DFT (LDA) predicts that a neutral hafnium-on-niobium antisite defect (Hf_Nb) in HfNbTe4 (#164) (24-atom cell, from the pure elements) (remark: doubtful: it includes the strain energy of another functional's geometry) has an E_f of -1.31 eV. r2SCAN+SOC predicts that a neutral palladium-on-molybdenum antisite defect (Pd_Mo) in MoPt6Pd (#123) (32-atom cell, from the pure elements) (remark: doubtful: it includes the strain energy of another functional's geometry) has an E_f of 0.86 eV. DFT (r2SCAN) gives a neutral manganese vacancy (V_Mn) in MnRuIrGa (#160) (32-atom cell, from the pure elements) an E_f of 2.91 eV. DFT (PBEsol) predicts that a neutral Cu interstitial in MoCu3Te4 (P-43m) (32-atom cell, from the pure elements) has an E_f of 0.53 eV. SevenNet-l3i5 (machine-learned potential) gives a neutral Ge vacancy (next to 4 Si) in Si5Ge2Sn3 (Imm2) (30-atom cell, from the pure elements) an E_f of 2.55 eV. DFT (LDA) predicts that a neutral gallium-on-nitrogen antisite defect (Ga_N) in ordered In0.25Ga0.25Al0.5N (#121) (40-atom cell, from the pure elements) (remark: doubtful: it includes the strain energy of another functional's geometry) has an E_f of 7.00 eV. PET-OMat-S (machine-learned potential) predicts that a neutral cobalt vacancy (V_Co) in Co3GaAl3 (#166) (28-atom cell, from the pure elements) has an E_f of 0.75 eV. DFT (PBEsol) gives a neutral magnesium-on-zinc antisite defect (Mg_Zn) (site 1 of 2) in MgCdZnO3 (#10) (24-atom cell, from the pure elements) an E_f of -2.77 eV. DFT (LDA) gives a neutral Al vacancy (site 4 of 4) in AgAl7 (P4/mmm) (32-atom cell, Al-rich) (remark: doubtful: it includes the strain energy of another functional's geometry) an E_f of 0.66 eV. DFT (LDA) predicts that a neutral Tl vacancy in LiTl2TiCl6 (R-3) (40-atom cell, from the pure elements) (remark: doubtful: it includes the strain energy of another functional's geometry) has an E_f of 1.03 eV. hybrid DFT (HSE06) predicts that a neutral titanium vacancy (V_Ti) in ScZrTi2P2 (#107) (30-atom cell, from the pure elements) (remark: doubtful: it includes the strain energy of another functional's geometry) has an E_f of 1.32 eV. DFT (r2SCAN) predicts that a neutral silicon vacancy (Vac_Si) (site 6 of 7) in Ti3VGeSi7 (#3) (36-atom cell, from the pure elements) has an E_f of 2.06 eV. DFT (PBEsol) gives a neutral ruthenium vacancy (V_Ru) (site 1 of 2) in PbSnRu2O6 (#146) (30-atom cell, from the pure elements) (remark: doubtful: a reported test of magnetic order or of stability may not show what is said of it) an E_f of -0.57 eV. DFT (LDA) gives a neutral oxygen vacancy (V_O) (3-fold site) in MnPt3O6 (#65) (30-atom cell, from the pure elements) (remark: not the ground state; doubtful: it includes the strain energy of another functional's geometry) an E_f of 3.06 eV. MACE-MPA-0 (machine-learned potential) gives a neutral niobium-on-tantalum antisite defect (Nb_Ta) (site 2 of 2) in Ta2NbWSi8 (#10) (24-atom cell, from the pure elements) an E_f of -0.26 eV. hybrid DFT (HSE06) gives a neutral carbon vacancy (V_C) in Hf3C2Sn MAX phase (36-atom cell, from the pure elements) (remark: doubtful: it includes the strain energy of another functional's geometry) an E_f of 3.15 eV. r2SCAN+D3(BJ)-ATM gives a neutral iridium vacancy (V_Ir) (site 2 of 3) in La4Ir3Cu (#25) (32-atom cell, from the pure elements) (remark: doubtful: it includes the strain energy of another functional's geometry) an E_f of 1.17 eV. BLYP gives a neutral nickel vacancy (V_Ni) in Y5NiPb3 (#193) (36-atom cell, from the pure elements) (remark: doubtful: it includes the strain energy of another functional's geometry) an E_f of 0.43 eV. hybrid DFT (HSE06) predicts that a neutral Ga vacancy in Ca5MgGa2 (Fmmm) (32-atom cell, from the pure elements) (remark: doubtful: it includes the strain energy of another functional's geometry) has an E_f of 1.24 eV. SevenNet-0 (machine-learned potential) gives neutral nitrogen at an interstitial site (N_i) in Y3PdZn2 (#123) (24-atom cell, from the pure elements) an E_f of -1.70 eV. PET-OMat-S (machine-learned potential) gives a neutral hafnium vacancy (V_Hf) in HfTa2MoC4 (#119) (32-atom cell, from the pure elements) an E_f of 4.87 eV. DFT (r2SCAN) gives neutral lithium at an interstitial site (Li_i) in ordered PbZr0.5Ti0.5O3 (#99) (30-atom cell, from the pure elements) an E_f of -0.20 eV. hybrid DFT (HSE06) gives a neutral As vacancy in LaRhNiSnAs (P4/nmm) (30-atom cell, from the pure elements) (remark: doubtful: it includes the strain energy of another functional's geometry) an E_f of 4.14 eV. r2SCAN+rVV10 predicts that a neutral calcium vacancy (V_Ca) in Ca2Au3Zn4Sn (#115) (30-atom cell, from the pure elements) has an E_f of 3.25 eV. DFT (r2SCAN) gives a neutral oxygen vacancy (V_O) (next to 1 Al, 1 In and 2 Mg) in MgInAlO4 (#8) (28-atom cell, from the pure elements) an E_f of 4.95 eV. optPBE-vdW gives a neutral bismuth interstitial (Bi_i) in Ba3Bi4O12 (#204) (38-atom cell, from the pure elements) (remark: doubtful: it includes the strain energy of another functional's geometry) an E_f of -3.16 eV. DFT (PBEsol) gives a neutral Zn-on-Zr antisite in Zr3PtNi2Zn3 (P31m) (27-atom cell, from the pure elements) an E_f of 1.55 eV. hybrid DFT (HSE06) gives a neutral oxygen vacancy (V_O) (next to 1 Mo) in La3MoO6 (#148) (40-atom cell, from the pure elements) (remark: not the ground state) an E_f of 6.01 eV. DFT (PBEsol) predicts that a neutral Ca vacancy in Ca3SiO5 (P63mc) (36-atom cell, from the pure elements) (remark: doubtful) has an E_f of 7.70 eV. DFT (r2SCAN) gives a neutral germanium vacancy (V_Ge) (site 5 of 12) in ordered Sn0.0625Ge0.75Si0.1875 (#156) (64-atom cell, from the pure elements) (remark: doubtful) an E_f of 2.54 eV. WC predicts that a neutral tungsten vacancy (V_W) in WMo5C3 (#8) (36-atom cell, from the pure elements) (remark: doubtful: it includes the strain energy of another functional's geometry) has an E_f of 2.70 eV. DFT (PBEsol) predicts that a neutral zinc-on-nickel antisite defect (Zn_Ni) in SrCaNiZn (#160) (28-atom cell, from the pure elements) has an E_f of 0.06 eV.